DFT results

Compound  System  Method  Remark  Impurity segregation energy with respect to a substitutional lattice site in bulk TiSi2 (negative if bound) [eV]
TiSi2 (Strukturbericht C54), (011) twin boundary, Mg on Si site  on the Si site 1.1 Å from the boundary plane, 1 solute atom per 1.13 nm², a < b < c setting  r²SCAN  not checked against measurements  0.03